First-principles data

## amorphous InGaZnO4 of low density (5.24 g/cm³), In atom (with a share of the trapped electrons; neighbours O at 2.10, 2.12 and 2.19 Å; nearest metal Zn at 2.53 Å; 1.8 Å from the defect) at an O vacancy (charge 0; the missing O was bonded to 2 In and 1 Zn; nearest metals In at 1.8 Å, Zn at 2.1 Å, In at 2.5 Å, Ga at 3.1 Å and Ga at 3.6 Å)
DFT-r2SCAN results
remark: a learned potential made the glass
increase in s-electron count within the atomic sphere relative to the same atom without the defect: 0.16

## InMgLi₂ (Fm3̄m), Fuchs–Sondheimer p = 0, no grain-boundary scattering, averaged over orientations
PBEsol + a Boltzmann size-effect model results
remark: not checked against measurements; its bulk resistivity comes from a calculation that missed its lab check
thin-film resistivity at 295 K and 5 nm thickness: 19.7 μΩ cm
thin-film resistivity at 295 K and 10 nm thickness: 14.5 μΩ cm
thin-film resistivity at 295 K and 20 nm thickness: 11.7 μΩ cm
thin-film resistivity at 295 K and 50 nm thickness: 9.97 μΩ cm

## Nb3Ga2 (P4/mbm), r2SCAN structure
DFT-HSE06 results
ballistic conductance per unit area across the (001) plane: 0.559 ×10¹⁵ S/m²
ballistic conductance per unit area across the (100) plane: 0.330 ×10¹⁵ S/m²
ballistic conductance per unit area across the (110) plane: 0.314 ×10¹⁵ S/m²
ballistic conductance per unit area across the (101) plane: 0.511 ×10¹⁵ S/m²
ballistic conductance per unit area across the (111) plane: 0.476 ×10¹⁵ S/m²

## substitutional P on Al sites at the Σ3 (112)[11̄0] STGB in CsCl-structured RuAl, areal solute density 4.59 atoms/nm²
DFT-r2SCAN results
remark: the solute's site lies off the boundary plane
minimum P-Ru distance: 2.35 angstrom
minimum P-Al distance: 2.70 angstrom
Bader charge of the P solute: -0.44 e
normal expansion relative to the clean grain boundary: -0.05 angstrom

## fluorinated cubic bixbyite In₂O₃(111) (initial bridging F density 3.4 nm⁻²) at an adsorbed HF coverage of 1.1 nm⁻², simulation cell with a 1.78 nm² cross-section parallel to the surface
rev-vdW-DF2//r2SCAN+rVV10 results
remark: a rebuilt layer, which a real surface needn't reach
surface-modification-induced change in vacuum level relative to the electrostatic potential at the slab center: -0.05 eV

## Si(001)-(2×1):H surface with SB steps of the rebonded type, bare only at the reaction site, reaction Si3H8(g) → Si2H5* + SiH3* (dissociative adsorption) at the two atoms of the upper terrace's last dimer (bare Si and bare Si), cell cross-section 4.73 nm² parallel to the surface
transition-state theory on RPBE//r2SCAN+rVV10 results
remark: r2SCAN+rVV10 missed its lab check on barriers
log10 of the reaction rate per free site in s⁻¹ from the gas at 1 Torr and 400 °C: -4.5
log10 of the reaction rate per free site in s⁻¹ from the gas at 1 Torr and 600 °C: -3.3
log10 of the reaction rate per free site in s⁻¹ from the gas at 1 Torr and 800 °C: -2.5
log10 of the reaction rate per free site in s⁻¹ from the gas at 1 Torr and 1000 °C: -1.9

## gaseous TiClBr2, name: dibromochlorotitanium
ωB97M-V//ωB97X-D3(BJ) results
Ti-centred 3d character of the orbital holding the additional electron in the structurally relaxed anion: 84 %
Br-centred 4p character of the orbital holding the additional electron in the structurally relaxed anion: 10 %
added-electron orbital character not attributable to occupied free-atom shells (geometry-optimized anion): 6 %
root-mean-square orbital radius r_rms of the excess electron (relaxed anion): 1.2 angstrom

## the reaction CH3CH2CH2CH3* → CH3CH2CH2CH2* + H* on Si-terminated C49-TiSi2(021) (axes a < c < b)
RPBE//rev-vdW-DF2 results
transition-state energy referenced to the vapour-phase reactant: 2.14 eV

## amorphous Al₂O₃ surface at a coverage of 7.2 OH per nm², O atom (in CO2; bonded to C, and to Al of the surface) of reacted CO2 (turned into CHO3 (with OH from the slab, on Al)), surface coverage 0.90 nm⁻²
r2SCAN on r2SCAN+rVV10 geometries results
remark: one small patch, and a learned potential made the glass; the surface is metastable, as it has a lower form; other products may be lower
net Bader charge of the oxygen atom in the ground state: -1.35 e
Bader atomic charge q(O) in the core-hole final state, hole charge counted: -0.76 e
increase in the adsorbate's Bader electron population with the core hole (an overestimate of the charge transfer): 0.28

## unmodified silver (111), ordered monolayer of the thiol C8H18S (R-SH → RS* + ½ H2, R = octyl), 4.63 molecules/nm², 1 per cell
optB88-vdW on rev-vdW-DF2 geometries results
remark: this kind of calculation missed its lab check; without the metal adatoms that real thiolates bind; such changes were mostly too negative; noisy by about 0.05 eV
work function change upon coating: -0.54 eV

## O_i near the SiO₂/Si₃N₄ interface, site in a-Si₃N₄ at 2.9 Å from interface no. 1, coordinated by 2 Si in the +1 state and by 2 Si in the -2 state
HISS results
remark: one site in one model; the glass itself may hold the carrier; includes a wider rearrangement of the stack; the same calculation in HSE06 missed its lab check
(+1/0) charge transition level above the VBM of amorphous Si₃N₄: 0.88 eV

## H2S adsorbed on 4H-SiC(0001), with one OH on each top Si atom, coverage 1.02 per nm², intact
r2SCAN+rVV10 results
remark: not checked against measurements; an idealized termination
E_ads (negative for stable adsorption): -0.23 eV